PBEsol on HSE06 geometries gives a nearest-neighbor P(Si)–P(Si) pair in low quartz (silicon(IV) oxide) (charge +1, spin 1/2, about C1 symmetry, nucleus: P with 4 O at 1.50 to 1.55 Å, part of the defect, 3.19 Å from the atom with the most spin) (remark: this charge is never the stable one; the isotropic part lacks core polarization; in a test radical the isotropic part was over 25% off the all-electron value) an isotropic ³¹P hyperfine coupling a of 46.5 MHz and an axial ³¹P hyperfine coupling b (A∥ = a + 2b) of 8.02 MHz.